Computed values

Calculations on ScZnAlGe2 (space group P3m1) with HSE06 hybrid DFT yield a computed E_gap of 0.00 eV. Calculations on Ag6SnF12 (space group R-3) with HSE06 hybrid DFT yield a computed E_gap of 0.00 eV.